First-principles data

When a 2D form of GeTe (under an in-plane biaxial strain of +1%) is calculated with r2SCAN, the mean nearest-neighbour distance is 2.713 Å, the thickness between the outermost atoms is 2.882 Å, the shortest Te–neighbor distance in the first coordination shell is 2.713 Å and the longest Te bond length in the first coordination shell is 3.422 Å.

When GaAlNP [P3m1] ((0001) biaxial strain, ε_∥ = +2%, ε_⊥ = 0) is calculated with PBEsol, the mean nearest-neighbour distance is 2.078 Å, the shortest P–neighbor distance in the first coordination shell is 2.260 Å and the longest P bond length in the first coordination shell is 2.400 Å.

We ran rev-vdW-DF2 on Ga2SeTe2 [R-3m] (on the lattice of Sb2SeTe2) and found that its mean nearest-neighbour distance is 2.829 Å and its Ga-site bond length averaged over the 6 nearest neighbours is 2.892 Å.

When Mg₅HgTe₆ [P3m1] (at the lattice parameters of Cd₅HgTe₆) is calculated with LDA, the mean nearest-neighbour distance is 2.766 Å and the Mg-site bond length averaged over the 4 nearest neighbours is 2.765 Å.

When GeH₂ [P4₃2₁2] (+3.38% shear, axes [100] and [001]) is calculated with rev-vdW-DF2, the mean nearest-neighbour distance is 1.667 Å, the shortest H–neighbor distance in the first coordination shell is 1.665 Å and the longest H bond length in the first coordination shell is 1.671 Å.

When WReS3Se [P3m1] (on the lattice of TiReS3Se) is calculated with PBE+D3(BJ), the mean nearest-neighbour distance is 2.429 Å and the W-site bond length averaged over the 6 nearest neighbours is 2.487 Å.

When Ga₄SbAs₃ [P4̄3m] (at the lattice parameters of In₄SbAs₃) is calculated with r2SCAN, the mean nearest-neighbour distance is 2.684 Å and the Ga-site bond length averaged over the 4 nearest neighbours is 2.697 Å.

When Sc₃In₂N₅ [R3̄m] ((0001) biaxial strain, ε_∥ = +3%, ε_⊥ = 0) is calculated with PBEsol, the mean nearest-neighbour distance is 2.301 Å, the shortest In–neighbor distance in the first coordination shell is 2.360 Å and the longest In bond length in the first coordination shell is 2.362 Å.

When BiAlO₃ [I4/mcm] (at the lattice parameters of LuAlO₃) is calculated with PBEsol, the mean nearest-neighbour distance is 1.945 Å and the Bi-site bond length averaged over the 4 nearest neighbours is 2.390 Å.

When ScPtSn₂ [P4/mmm] (at the lattice parameters of LuPtSn₂) is calculated with PBEsol, the mean nearest-neighbour distance is 3.059 Å and the Sc-site bond length averaged over the 12 nearest neighbours is 3.075 Å.

When Mn₂CuZn [P4/mmm] (at the lattice parameters of Mn₂AuZn) is calculated with PBEsol, the mean nearest-neighbour distance is 2.633 Å and the Cu-site bond length averaged over the 14 nearest neighbours is 2.805 Å.

We ran r2SCAN on Ti₂VMoN₂ [Imm2] (uniaxial strain ∥ [010]: +2%, transverse dimensions constant) and found that its mean nearest-neighbour distance is 2.009 Å, its shortest Ti–neighbor distance in the first coordination shell is 2.013 Å and its longest Ti bond length in the first coordination shell is 2.169 Å.